With harmonic transition-state theory on optB88-vdW//rev-vdW-DF2, we obtain for the reaction Ru(C6H6)(chd)* → Ru(cyclo[CH2CHCHCHCHCH])(C6H6)* + H* on Ru(0001) precovered with 10.1 H per nm² (1.59 nm² cell, chd: 1,3-cyclohexadiene) (remark: the same calculation in rev-vdW-DF2 missed its lab check on clean surfaces' barriers; the search may have missed a lower arrangement of the layer; may be too fast, as any rise to the separated fragments isn't counted) a log10 of the forward rate constant in s⁻¹ at 200 °C of 2.9, a log10 of the forward rate constant in s⁻¹ at 300 °C of 4.6 and a log10 of the forward rate constant in s⁻¹ at 400 °C of 5.8.